Calculated properties

Compound	Space group	Case	Functional	Remark	Result	measured
P on S's site in free-standing monolayer 1T-SnS2	-	-	r2SCAN+rVV10	one charge is never the lowest in HSE06 (negative U); such values missed their lab check	E(+/0) - E_VBM 0.81 eV; E_CBM - E(+/0) 1.15 eV; (+1/0) transition level referenced to vacuum -6.31 eV; E(0/-) - E_VBM 1.02 eV; E_CBM - E(0/-) 0.94 eV; (0/-1) transition level referenced to vacuum -6.10 eV	-
silicon	-	substitutional Au impurity (Au_Si), net spin 2 μB at charge +1 and 1 μB at charge 0	HSE06	the spin is unsure	E(+/0) - E_VBM 0.25 eV; E_CBM - E(+/0) 0.88 eV	Si (Fd-3m): defect level above the valence band = 0.35 eV (for Au, deep donor), defect level below the conduction band = 0.79 eV (for Au, donor, substitutional)
Sb interstitial in a-Si3N4	-	mean over cells' lowest sites	PBEsol on r2SCAN geometries	not checked against measurements; a learned potential made the glass; the guest binds to a flaw of the glass in some cells	E(3+/+) - E_VBM 0.71 eV; E(+/-) - E_VBM 1.67 eV	-
Si2N2O	Cmc21	Al on Si's site, net spin 1 μB at charge 0 and 0 μB at charge -1	r2SCAN	this method missed its lab check	E(0/-) - E_VBM 0.35 eV; E_CBM - E(0/-) 5.28 eV	-